Computed values

crystal & space group & method & net moment per magnetic atom with spins free to turn [μB] \\
\hline
tungsten molybdenum oxide WMoO4 & Cmmm & r2SCAN+U & 2.00 \\
LaO3 & Cmcm & r2SCAN meta-GGA & 0.00 \\